formula	symmetry	method	result
Cs₂SrHgBr₆	Fm-3m	r²SCAN+rVV10	ρ 4.57 g/cm³; decomposition energy ΔEd (compound minus competing phases) 44 meV atom⁻¹; cohesive energy Ec 3.01 eV atom⁻¹
FeNbMoO₇	R3	DFT (r2SCAN)	calculated bandgap energy 2.4 eV
CaIn₂Ge₂	I4/mmm	DFT (r2SCAN)	ΔEf -0.2 eV atom⁻¹
Zr₂SBr₂	R-3m	r²SCAN+rVV10	ΔEf -1.6 eV atom⁻¹